First-principles data

Mg₂ScAl₃O₈ in R3̄m, #166 was studied in OFR2, where its energy of mixing from MgAl2O4 and MgSc2O4 in the Fd-3m structure equals 36.72 meV/atom.